Computed values

crystal; symmetry; case; experiment; theory; remark; result
MoZrMg2N4; P2/m, No. 10; -; -; PBEsol; -; DOS within ~0.2 eV of E_F 0.389 states/eV per atom
Bi2Ba2S7; Imma, No. 74; -; -; r2SCAN; -; DOS within ~0.4 eV of E_F 0.317 states/eV per atom
BeCdHgSe3; P3m1; +1% biaxial strain in the (0001) plane, other dimensions held; -; HSE06; -; m_e* 0.10 m_0
N; P-1; +0.75% uniaxial strain along [010]; -; rev-vdW-DF2; -; "distance from N to its farthest first-shell neighbor 1.111 Å; average transverse strain -0.297 %"
PtHf2S6; R-3, No. 148; at the lattice parameters of Hf2PtSe6; -; rev-vdW-DF2; -; "C33 5.21 GPa; C44 3.99 GPa; ν_VRH 0.169"
SrCl2 (strontium chloride); P-3m1, No. 164; -; SrCl2 (cubic, Fm-3m): formation enthalpy -828.9 kJ/mol (298 K); RPA@r2SCAN; -; ΔE_f -2.8 eV atom⁻¹
AgNi4Se8; F-43m, No. 216; -; -; PET-OMat-S (machine-learned potential); -; "v_L (polycrystal) 3.746 km s⁻¹; transverse elastic wave velocity in the polycrystal 1.803 km s⁻¹; elastic-constant Debye temperature T_D 219.7 K"
CdAu5; P-62m, No. 189; -; -; SevenNet-l3i5 (machine-learned potential); -; "Voigt–Reuss–Hill shear modulus 11.60 GPa; Young's modulus E in the Hill approximation 33.71 GPa; C11 153.1 GPa; C12 122.6 GPa; C13 109.8 GPa; C33 114.4 GPa"
Mn2SiGe; P21, No. 4; (001) biaxial strain, ε = -1.6%; -; r2SCAN; doubtful; "E_strain 6.612 meV/atom; mean in-plane stress (negative in compression) -5.393 GPa"
SnGeSe4; P-42c, No. 112; -; -; PBEsol; -; computed energy gap 0.3 eV
Mg3Au4; Immm, No. 71; -; -; SevenNet-l3i5 (machine-learned potential); -; B_0 88 GPa
CsGa6; Pm-3m; -; -; SevenNet-l3i5 (machine-learned potential); -; "C11 38.38 GPa; C12 14.37 GPa; C44 -3.17 GPa"
GaAlB4; Immm, No. 71; -; -; RPA@r2SCAN; -; ΔE_f 0.2 eV atom⁻¹
Ag7Cu; Fm-3m, No. 225; -; -; r2SCAN; -; ΔE_f 0.0 eV atom⁻¹
Zn2Ni9Fe; P4/mmm, No. 123; external pressure of 7.5 GPa; -; MGGAC; -; "DOS within ~0.4 eV of E_F 0.638 states/eV per atom; spin polarization ratio near the Fermi energy -48.99 %; maximum site-projected spin moment 3.154 μB"
MnCrAs2; Pmn21, No. 31; (100) biaxial strain, ε = +1%; -; r2SCAN; -; net magnetic moment μ 1.1 μB per atom